Calculated properties

When Co3PdSe8 in C2/m is calculated with r2SCAN+rVV10, the ε′(633 nm) is 0.72 and the absorptive part ε2 of the complex permittivity for 633 nm light is 18. When Ba2CuAs2 in C2/m is calculated with r2SCAN+rVV10, the ε′(633 nm) is 12 and the absorptive part ε2 of the complex permittivity for 633 nm light is 12. When La2CuZn in Fm-3m, no. 225 is calculated with DFT-r2SCAN, the ε′(633 nm) is -2.1 and the absorptive part ε2 of the complex permittivity for 633 nm light is 19. We ran DFT-r2SCAN on Ta3Si in I-4, no. 82 and found that its ε′(633 nm) is 2.2 and its absorptive part ε2 of the complex permittivity for 633 nm light is 25. We ran DFT-r2SCAN on CaAgGe2 in P21/m, no. 11 and found that its ε′(633 nm) is 6.1 and its absorptive part ε2 of the complex permittivity for 633 nm light is 13. When Ag2Zn4Al in R-3m, no. 166 is calculated with DFT-r2SCAN, the ε′(633 nm) is -32 and the absorptive part ε2 of the complex permittivity for 633 nm light is 17. We ran DFT-r2SCAN on AlTa6C3S6 in C2/m, no. 12 and found that its ε′(633 nm) is 6.7 and its absorptive part ε2 of the complex permittivity for 633 nm light is 5.9. When Co3Ga in P63/mmc is calculated with DFT-r2SCAN, the ε′(633 nm) is -11 and the absorptive part ε2 of the complex permittivity for 633 nm light is 19. We ran DFT-r2SCAN on Zr2Rh4Pt2B in I4/mmm, no. 139 and found that its ε′(633 nm) is 11 and its absorptive part ε2 of the complex permittivity for 633 nm light is 23. We ran DFT-r2SCAN on Ca2Pd6Zn9 in P6/mmm, no. 191 and found that its ε′(633 nm) is -12 and its absorptive part ε2 of the complex permittivity for 633 nm light is 13. We ran DFT-r2SCAN on Mg2In in P-62m, no. 189 and found that its ε′(633 nm) is -32 and its absorptive part ε2 of the complex permittivity for 633 nm light is 35. We ran DFT-r2SCAN on TiMnRhPt in F-43m, no. 216 and found that its ε′(633 nm) is 6.3 and its absorptive part ε2 of the complex permittivity for 633 nm light is 18. When Ti4MoCu in P4/mmm, no. 123 is calculated with DFT-r2SCAN, the ε′(633 nm) is -3.7 and the absorptive part ε2 of the complex permittivity for 633 nm light is 25. We ran DFT-r2SCAN on Y3SnB in Pm-3m and found that its ε′(633 nm) is 6.6 and its absorptive part ε2 of the complex permittivity for 633 nm light is 17. We ran DFT-r2SCAN on LaIrGa in P-62m, no. 189 and found that its ε′(633 nm) is 0.25 and its absorptive part ε2 of the complex permittivity for 633 nm light is 19. We ran DFT-r2SCAN on Ti5Mo4Zn in P4/mmm, no. 123 and found that its ε′(633 nm) is -0.29 and its absorptive part ε2 of the complex permittivity for 633 nm light is 19. When LaPdGe2 in Immm, no. 71 is calculated with DFT-r2SCAN, the ε′(633 nm) is 1.4 and the absorptive part ε2 of the complex permittivity for 633 nm light is 18. We ran DFT-r2SCAN on Rh2InGa2 in P4/mbm, no. 127 and found that its ε′(633 nm) is 3.2 and its absorptive part ε2 of the complex permittivity for 633 nm light is 16. We ran DFT-r2SCAN on Ca2GaGe in Amm2, no. 38 and found that its ε′(633 nm) is 9.3 and its absorptive part ε2 of the complex permittivity for 633 nm light is 21. We ran DFT-r2SCAN on SrZn2Al4 in Cmmm, no. 65 and found that its ε′(633 nm) is -15 and its absorptive part ε2 of the complex permittivity for 633 nm light is 29. When V2CoPtH in P4/mmm, no. 123 is calculated with DFT-r2SCAN, the ε′(633 nm) is 1.8 and the absorptive part ε2 of the complex permittivity for 633 nm light is 35. When Zr2B in R3m, no. 160 is calculated with DFT-r2SCAN, the ε′(633 nm) is -4.3 and the absorptive part ε2 of the complex permittivity for 633 nm light is 21. We ran DFT-r2SCAN on Rh5Be6Zn in Immm, no. 71 and found that its ε′(633 nm) is 0.92 and its absorptive part ε2 of the complex permittivity for 633 nm light is 18. We ran DFT-r2SCAN on Nb2Zn3Ga3 in Pmmm, no. 47 and found that its ε′(633 nm) is 7.7 and its absorptive part ε2 of the complex permittivity for 633 nm light is 15. When Zr2N in P42/mnm is calculated with DFT-r2SCAN, the ε′(633 nm) is 2.6 and the absorptive part ε2 of the complex permittivity for 633 nm light is 14. When Hf2Rh3Zn in P-3m1, no. 164 is calculated with DFT-r2SCAN, the ε′(633 nm) is 0.76 and the absorptive part ε2 of the complex permittivity for 633 nm light is 13. We ran DFT-r2SCAN on CaLa2Cu in P4mm, no. 99 and found that its ε′(633 nm) is -13 and its absorptive part ε2 of the complex permittivity for 633 nm light is 18. When Ba2AgSn3 in Fmmm, no. 69 is calculated with DFT-r2SCAN, the ε′(633 nm) is 4.4 and the absorptive part ε2 of the complex permittivity for 633 nm light is 19. We ran DFT-r2SCAN on TbAsS in Pnma, no. 62 and found that its ε′(633 nm) is 3.0 and its absorptive part ε2 of the complex permittivity for 633 nm light is 19. When Fe7Al2 in P-3m1, no. 164 is calculated with DFT-r2SCAN, the ε′(633 nm) is -3.7 and the absorptive part ε2 of the complex permittivity for 633 nm light is 19. When stannite Ag2ZnSnTe4 is calculated with r2SCAN+rVV10, the ε′(633 nm) is 8.9 and the absorptive part ε2 of the complex permittivity for 633 nm light is 3.9. When Y4Zn2In5 in P2/m, no. 10 is calculated with DFT-r2SCAN, the ε′(633 nm) is 0.44 and the absorptive part ε2 of the complex permittivity for 633 nm light is 19.